Simulation summary

formula; case; theory; remark; Arrhenius activation energy of the reaction from the adsorbed state (250 °C) [eV]; log10 of the rate constant of the reaction from the adsorbed state in s⁻¹ (250 °C); log10 of the reverse rate constant in s⁻¹ (250 °C); log10 of the reaction probability per collision (250 °C)
dried amorphous SiO2, with strained, exposed Si and 1.4 free OH per nm²; "reaction O-H* + Hf(NMe2)4 → O-Hf(NMe2)3* + HNMe2 (Hf(NMe2)4 = tetrakis(dimethylamido)hafnium) at a full inhibitor layer of butanethiol (bound by BuSH → C4H9S* + H*; 0.7 per nm²), 1.45 nm² cell, gas at 10 Pa"; transition-state theory on HSE06-D3(BJ)//r2SCAN+rVV10; "not checked against measurements; from a constrained structure, not a true saddle; one patch of a glass that a learned potential made; the slab has a lower form; with estimated vibrations"; 1.10; 2.5; 1.4; -2.5